| Compound | Space group | Case | Method | Result |
|---|---|---|---|---|
| SnSiO4 | Cmmm | (010) surface, 15.9 Å film | LDA | E$_{vac}$ − E$_{CBM}$ 5.75 eV |
| tetragonal KFe$_{2}$As$_{2}$ | I4/mmm, #139 | neutral arsenic-site vacancy, 25-atom simulation cell, with respect to the elemental phases | LDA | defect formation energy 3.14 eV |